Calculated properties

formula & symmetry & system & functional & remark & result \\
\hline
amorphous 5:1:3 indium-gallium-zinc oxide & - & In atom (neighbours O at 2.07, 2.08, 2.20 and 2.23 Å; nearest metal Zn at 3.19 Å; 2.08 Å from the defect) with the most spin in its sphere at an O vacancy holding one H (charge 0; as H on metal; the missing O was bonded to 2 In and 2 Zn; nearest metals Zn at 2.0 Å, In at 2.1 Å, In at 2.1 Å, Zn at 3.2 Å and Zn at 3.5 Å) & HSE06 on r2SCAN geometries & a learned potential made the glass; it may ionize in a larger cell; this form is never the stable one in HSE06 & s-orbital spin population in the atom's PAW sphere 0.122 electrons; np↑ − np↓ within the atomic PAW sphere 0.074 electrons; d-projected spin population within the atomic PAW sphere 0.004 electrons \\
gaseous AlH(nPr) & - & name: hydrido(propyl)aluminium & binary-encounter-Bethe (BEB) theory on Hartree-Fock orbitals with an ωB97M-V threshold & this method missed its lab check & maximum total ionisation cross section by electron impact 12.2 Å² \\
the aqueous cleavage of the Si-N bond of Si(NH2)2(OH)-NH2 (a cluster model of silicon nitride) by H3PO4 with H3O⁺ & - & 3 further explicit waters, etchant at 1 mol/L, its parts already together, associative path & PBE0-D3(BJ)/SMD//B3LYP-D4 & this method missed its lab check & Gibbs free energy of the fourth intermediate (adduct) relative to the separated reactants at 25 °C -141.7 kJ mol⁻¹; Gibbs energy at 25 °C of the fifth transition state, in which the silicon–nitrogen bond breaks, measured from the separate reactants -96.2 kJ mol⁻¹; ΔG(separated reactants → product complex) at 25 °C -179.0 kJ mol⁻¹ \\
amorphous In-Ga-Zn oxide (In:Ga:Zn = 3:1:1) & - & O atom (bonded to 3 In and 1 Zn; 3.74 Å from the defect) at an O vacancy (charge +2; the missing O was bonded to 3 In; nearest metals In at 2.4 Å, In at 2.5 Å, In at 3.0 Å, Zn at 3.1 Å and In at 3.2 Å) & r2SCAN & such values missed their lab check; a learned potential made the glass & ¹⁷O C_Q 2.35 MHz; asymmetry parameter η of the electric field gradient tensor 0.72 \\
gallium zinc oxide (amorphous, 1 Ga per 1 Zn) & - & O atom (bonded to 1 Ga and 2 Zn; 3.12 Å from the defect) at interstitial H (charge +1; as a hydroxyl; nearest metals Zn at 2.4 Å, Zn at 2.4 Å, Zn at 2.4 Å, Zn at 2.7 Å and Ga at 2.7 Å) & r2SCAN & such values missed their lab check; a learned potential made the glass & ¹⁷O C_Q 4.75 MHz; asymmetry parameter η of the electric field gradient tensor 0.59 \\
hydroxylated monoclinic HfO2 (001) facet with 7.6 μ-OH groups per nm² & - & surface Hf atom (bonded to 6 O, and to Cl of the adsorbate; 1.1 Å below the adsorbate-free surface's top heavy atom; one of 2 alike) beside intact adsorbed HfCl4, coverage 0.95 per nm² & PBEsol ΔSCF on r2SCAN+rVV10 geometries & its lab check passed, but had no case like this; partly dissociated, with a bond stretched by over 18%; less sure for a transition metal in a compound & Hf 4f7/2 relative binding energy (substrate line set to zero) -0.05 eV \\
Al(CH3)2Cl* → Al(CH3)2* + Cl* on Al/Rh-terminated RhAl(110) with 5.9 Cl/nm² preadsorbed & - & 1.01 nm² cell & optB88-vdW//rev-vdW-DF2 & the same calculation in rev-vdW-DF2 missed its lab check on clean surfaces' barriers; only an estimate, as no saddle converged & energy of the activated complex relative to the reactant in the gas phase -0.31 eV; ΔEa,app (covered − clean), with gas-phase reference states 1.14 eV \\
polar orthorhombic (Pca21) ZrO2 with uncompensated vacancies on 1.56% of the O sites & - & (001) film at -2% biaxial strain, Zr32O63 cell, lowest unconstrained path found for polarization reversal in 32 formula units & HSE06 on r2SCAN+rVV10 geometries & not checked against measurements; the path passes a structure below both polar states; a path that begins at a vacancy wasn't tried & activation barrier for ferroelectric switching 32.5 meV per formula unit \\
substitutional Rh at the Si site 4.4 Å below the Co/Si-terminated CoSi(100) surface & - & - & r2SCAN+rVV10 on rescaled rev-vdW-DF2 geometries & the same calculation in rev-vdW-DF2 missed its lab check on pure metals; the slab may have a lower magnetic state; the clean slab may be magnetic & reaction energy ΔE for host + Rh(s) → Rh-substituted host + Si(s) 2.44 eV \\
rhombohedral perovskite LaAlO3 & - & Al vacancy defect, net spin 1 μB at charge 0 and 0 μB at charge -1 & r2SCAN + one-dimensional multiphonon theory with HSE06 coupling & the same atoms are lower as another defect; one charge is never the lowest (negative U); the spin is unsure; from an extrapolated curve; such values missed their lab check badly, and real capture can be far faster & direct MPE hole capture cross section at 300 K (initial charge -1) 5.3e-15 cm² \\
(0001) GaN capped with HfO2 & - & O atom (bonded to 2 Hf at 1.90 to 1.94 Å with an angle of 142°; 0.8 Å from the defect's centre; 2.4 Å into the amorphous HfO2 from the interface at the Ga face (0001) of GaN) at an O vacancy (charge 0; 2.5 Å into the amorphous HfO2 from the interface at the Ga face (0001) of GaN) in a stack & PBEsol ΔSCF on HSE06 geometries & atoms' shifts narrowly missed their lab check; one small model of the interface; atoms move off their sites & O 1s binding energy shift relative to the average inside the defect-free amorphous HfO2 -0.79 eV; initial-state component of the O 1s binding-energy shift, referenced to the average peak position inside the pristine a-HfO2 -0.67 eV; final-state relaxation component of the oxygen 1s photoemission shift from the average line inside the amorphous HfO2 before the defect is introduced -0.12 eV \\
Os & P63/mmc & free-standing 3.01 nm thick (11-20) film, 22 atomic layers, 300 K, current along [0001] & RPBE on rescaled r2SCAN geometries & not checked against measurements; functionals differ widely on its moments & ballistic conductance per unit width 39.1 G₀/nm; Sharvin conductance per unit area 0.997 ×10¹⁵ S/m²; bulk-normalized ballistic conductance per area 0.705; relative conductivity σ/σ_bulk (constant-τ approximation, same τ for both) 0.479; ratio of majority-spin to total ballistic conductance 51 % \\
adsorbate-free Ta(110) & - & C atom (in C2H4; bonded to H and C, and to 3 Ta of the surface) of reacted GaEt3 (split into C2H5Ga (on Ta), C2H5 (on Ta), C2H4 (on Ta) and H (on Ta)), coverage 0.81 per nm² & RPBE ΔSCF on r2SCAN+rVV10 geometries & its lab check passed, but had no case like this; other products may be lower & C 1s BE (vs. EF, one-point calibration to experiment) 283.56 eV \\
the product complex of the gas-phase ligand exchange Cu(iPr-amd) + SiH2I2 → CuI + SiH2IN(C(CH3)(NCH(CH3)2))(CH(CH3)2) & - & singlet; iPr-amd: N,N'-diisopropylacetamidinate & ωB97X-D3(BJ) & - & entropy difference ΔS vs. free reactants (298 K, 1 bar) -188.4 J/(mol K); length of the extra copper-iodine bond connecting the two reaction partners 2.47 Å; Cu-I MBO (additional reactant–reactant bond) 0.68; net charge of the first reactant fragment from Hirshfeld population analysis 0.40 e \\
RuF2 adsorbed on the Al/Ru-terminated RuAl(110) surface & - & - & rev-vdW-DF2 & - & minimum Ru-Ru bond length between adsorbate and surface 2.38 Å; d(Ru_ads–Al_surf), shortest 2.82 Å; d(F_ads–Al_surf), shortest 1.86 Å; Ru–F bond length in the adsorbate 2.04 Å \\
zinc blende AlN with B on 12.5% of the cation sites and La on 12.5% of the cation sites & - & stress-free, one quasi-random Al36B6La6N48 cell & r2SCAN+rVV10 & not checked against measurements & a 4.450 Å \\